Task: estimate the HSE06 result for monoclinic Mg2Zn2SnSiO8 (space group #12).
Answer: atomic volume 10.5 A^3/atom